ordered Sr0.5Ca0.5N2 (No. 5), Ba-on-Ca substitution, with 25% barium / optB86b-vdW / near-Fermi-level density of states (DOS, window half-width ≈ 0.4 eV) 0.477 states/eV per atom
MgLaSn (No. 157), neutral missing La atom, supercell of 27 atoms / DFT-r2SCAN / average outward displacement of the defect's nearest neighbors -0.016 Å / greatest distance moved by any host atom 0.092 Å
PtAu5Ag4 (No. 123) / DFT-PBEsol / lowest ω_opt(Γ) (< 0 if imaginary) 26.57 cm⁻¹
(10-10)-oriented BaRh2Sn surface (No. 194), 11.8 Å thick film / r2SCAN+SOC / work function Φ 3.08 eV
ordered MgAl1.5Ga0.5S2Se2 (No. 1) / DFT-PBEsol / speed of sound (shear waves, polycrystal) 2.456 km/s / Debye temperature (elastic) 284.7 K
TiCu2 (No. 227), Ta-on-Ti substitution, sublattice concentration 1/8 / DFT-r2SCAN / near-Fermi-level density of states (DOS, window half-width ≈ 0.4 eV) 0.782 states/eV per atom / spin polarization P close to the Fermi level 16.79 % / maximum local spin moment 1.425 μ_B
(110)-oriented cubic HgF2 surface, 15.7 Å thick film / vdW-DF / CBM depth below vacuum 6.06 eV
AgAu3Al4O8 (No. 44) / DFT-HSE06 (remark: doubtful: it includes the strain energy of another functional's geometry) / mixing enthalpy with respect to P63/mmc AgAlO2 and P63/mmc AuAlO2 -9.057 meV/atom
(100)-oriented UNi2P2 surface (No. 139), 7.4 Å thick film / PBEsol+SOC / magnetic moment 0.37 Bohr magnetons per atom
CaAl2Si2-type BaMg2As2 / DFT-HSE06 / calculated band-gap energy 1.68 eV
PtTe (R-3m), Zn substituting for Pt, 1 in 14 / rVV10 / substitution energy E_sub 0.73 eV
Zr2Sb (No. 139), neutral missing Sb atom, supercell of 30 atoms / GAM / near-Fermi-level density of states (DOS, window half-width ≈ 0.4 eV) 0.782 states/eV per atom
Sc8CdAg3 (No. 12) / DFT-PBEsol / calculated band-gap energy 0.00 eV
Pr2BiO2 (No. 139) / DFT-PBEsol / formation enthalpy -2.62 eV/atom
L12 Pd3Sn, Sb-on-Pd substitution, sublattice concentration 1/24 / DFT-r2SCAN / substitution energy E_sub 1.56 eV
CuCoS2 (No. 11) / DFT-r2SCAN / formation enthalpy -0.41 eV/atom
Ca2AlGeAs (No. 2), Si-on-As substitution, sublattice concentration 1/6 / DFT-PBEsol / substitution energy E_sub 2.25 eV
Sr2Ir2GaSi (P4mm), As substituting for Si, 1 in 4 / DFT-HSE06 / near-Fermi-level density of states (DOS, window half-width ≈ 0.4 eV) 0.430 states/eV per atom
(10-10)-oriented Ir7Rh2 surface (No. 162), 8.1 Å thick film / DFT-HSE06 (remark: doubtful: it includes the strain energy of another functional's geometry) / E_surf 3.06 J m-2
MgAg5Ga6 (No. 12) / DFT-r2SCAN / lattice parameter along the a axis 9.111 Å / lattice parameter b 8.900 Å / lattice parameter c 5.197 Å / crystallographic density D_x 7.880 g cm⁻³ / ⟨d_NN⟩ 2.788 Å / β (conventional cell) 100.8 deg
Fe7Co5PdNi (No. 99) / rMS-RPBEl (remark: doubtful: it includes the strain energy of another functional's geometry) / formation enthalpy -0.11 eV/atom
ZnPSeS2 (C2/m), sheet, 1 layer / rVV10 / CBM depth below vacuum 4.32 eV
fluorite-type CoSi2 (Fm-3m), Nb substituting for Si, 1 in 16 / DFT-r2SCAN / lattice parameter along the a axis 5.367 Å / mean distance between the dopant and its 4 nearest neighbours 2.354 Å / change in average atomic volume 2.972 %
Ge5Si7 (No. 3), neutral interstitial Li, supercell of 48 atoms / DFT-HSE06 / calculated widest band gap in the vicinity of the Fermi level 0.959 eV / calculated energy gap between occupied and unoccupied states 0.000 eV
MgCd3Zn2O6 (R3) / DFT-HSE06 / calculated widest band gap in the vicinity of the Fermi level 1.800 eV / calculated energy gap between occupied and unoccupied states 1.800 eV
Ti3ZnN (No. 63), P-on-N substitution, sublattice concentration 1/6 / DFT-PBEsol / substitution energy E_sub 2.78 eV
(001)-oriented Zr2O surface (No. 136), 8.1 Å thick film / DFT (LDA) / near-Fermi-level density of states (DOS, window half-width ≈ 0.2 eV) 0.888 states/eV per atom
YLuSc2O6 (No. 146), neutral missing O atom (site 2 of 2), 40-atom supercell, elemental reference states / DFT-HSE06 (remark: doubtful: it includes the strain energy of another functional's geometry) / defect formation enthalpy ΔH_f 6.85 eV
(11-20)-oriented PbSnO3 surface (No. 167), 5.8 Å thick film / DFT-r2SCAN / IP 5.10 eV
Ca3Pd4Al4 (No. 121), neutral missing Pd atom, supercell of 33 atoms / rMS-RPBEl / near-Fermi-level density of states (DOS, window half-width ≈ 0.4 eV) 0.451 states/eV per atom
antiperovskite Co4N, Sb-on-Co substitution (12-fold site), sublattice concentration 1/28 / PBEsol+DMFT / largest long-lived d-shell local moment in the paramagnetic state 1.754 μ_B / maximum instantaneous local moment of a d shell 1.928 μ_B
Zr2Pt3S5Se5 (No. 156), neutral missing Se atom (site 5 of 5), 45-atom supercell, elemental reference states / r2SCAN+D3(BJ) / defect formation enthalpy ΔH_f 3.45 eV